Calculated properties

[vdW-DF3-opt2] beryllium mercury sulfide BeHgS2 in P-4m2: formation energy = -0.65 eV per atom
[DFT-r2SCAN] scandium hafnium nitride Sc2HfN in Immm, +1.2% isotropic strain within the (001) plane: lowest optical phonon at the zone centre (negative if imaginary) = 153.7 cm⁻¹
[DFT-r2SCAN] Rb2Na2SeTe in P4mm, on the lattice of K2Na2SeTe: computed band gap = 2.64 eV
[AM05] YZr2N3 in I4/mmm: density of states within about 0.2 eV of the Fermi level = 0.265 states/eV per atom
[optB88-vdW] Ta-Cr-Ir compound Ta2CrIr in P4/mmm: density of states within about 0.2 eV of the Fermi level = 0.703 states/eV per atom, mean Fermi velocity = 3.826 10⁵ m/s
[DFT (LDA)] MgGeF6 in Fm-3m: electron effective mass = 0.58 electron masses
[DFT-HSE06] orthorhombic NiGe in Pnma, under uniaxial strain of +2% in the [001] direction, other dimensions fixed: computed band gap = 0.00 eV
[DFT-r2SCAN] ferroelectric orthorhombic HfO2, -2% isotropic strain within the (001) plane: longest distance from Hf to its first shell of neighbours = 2.206 Å, strain normal to the (001) plane = 1.299 %
[r²SCAN+D3(BJ)-ATM] magnesium cadmium mercury sulfide MgCdHg2S4 in Pm: hole mass (harmonic mean over directions) = 0.380 m_e, highest zone-centre vibration of the computed cell = 344.2 cm⁻¹, energy of mixing from MgHgS2 and CdHgS2 in the Pmc21 structure = 2.078 meV/atom
[OFR2] Nb-Pd compound NbPd2 in Immm, -3% isotropic strain within the (100) plane: volume = 15.0 Å³ per atom
[DFT-PBEsol] Pt-Ir-Cu compound PtIr2Cu in P4/mmm: volume = 13.7 Å³ per atom
[HSE06+BSE] HfGeO4 in I-4m2: binding energy of the lowest direct exciton = 0.684 eV, energy of the lowest bright exciton = 4.495 eV, refractive index at 589 nm with excitons = 2.035
[DFT-PBEsol] BaSrMg2SeS3 in Pmm2: longitudinal speed of sound in a polycrystal = 4.795 km/s, transverse speed of sound in a polycrystal = 2.643 km/s, elastic Debye temperature = 302.0 K
[r²SCAN+D3(BJ)] NbMoSe3Te in P3m1, -2% isotropic strain within the (0001) plane (remark: without LO-TO splitting): highest zone-center phonon = 317 cm⁻¹
[DFT-HSE06] Ir-In-Al compound Ir3In2Al in P4/mmm: volume = 15.5 Å³ per atom
[DFT-r2SCAN] magnesium tantalum oxide MgTa2O6 in P42/mnm, under uniaxial strain of +1.6% in the [110] direction, other dimensions fixed: energy relative to the unstrained cell = 3.610 meV/atom, uniaxial stress, positive in tension = 6.219 GPa
[PET-OMat-S (machine-learned potential)] In-Sn compound In7Sn2 in P-31m, +1.6% isotropic strain within the (11-20) plane: volume = 27.9 Å³ per atom
[GFN1-xTB (tight binding)] Sn2Ge7Si3 in P3m1, +1.5% shear strain between [1-100] and [11-20]: energy relative to the unstrained cell = 0.192 meV/atom, shear stress = 0.291 GPa
[DFT-PBEsol] hafnium zirconium carbide Hf5ZrC in Cm: bulk modulus = 122 GPa
[WC] Hf-Sc-Cu compound HfScCu in I4mm: volume = 18.3 Å³ per atom
[PET-OMat-S (machine-learned potential)] potassium sodium zinc hydride KNa2ZnH5 in Immm: lowest optical phonon at the zone centre (negative if imaginary) = 86.73 cm⁻¹
[MS-B86bl] magnesium nickel nitride Mg2NiN2 in C2/m: density of states within about 0.2 eV of the Fermi level = 0.143 states/eV per atom
[PET-OMat-S (machine-learned potential)] TiMo2CN2 in P3m1: elastic constant C44 = 154.9 GPa, Poisson's ratio (Hill average) = 0.251, longitudinal speed of sound in a polycrystal = 8.440 km/s, transverse speed of sound in a polycrystal = 4.868 km/s, elastic Debye temperature = 742.6 K
[DFT-PBEsol] K2MgH3F in Immm: formation energy = -0.99 eV per atom